| Compound | Symmetry | System | Method | Remark | Result |
|---|---|---|---|---|---|
| TiWGe (10-10) surface | P-62m | 6.1 Å slab | GGA-PBEsol | - | work function φ 4.34 eV |
| Sr2HfZrO6 (100) surface | I4/m | 11.5 Å slab | MACE-MPA-0 (machine-learned potential) | - | surface energy γ 1.09 J/m² |
| NbTiN2 (10-10) surface | P-3m1 | 5.0 Å slab | AM05 | - | computed VBM–CBM gap 0.00 eV |
| HfZrTi2O8 | Pm | - | GGA-PBE | doubtful: it includes the strain energy of another functional's geometry | mixing enthalpy with respect to P21/m HfTiO4 and P21/m ZrTiO4 -0.114 meV per atom |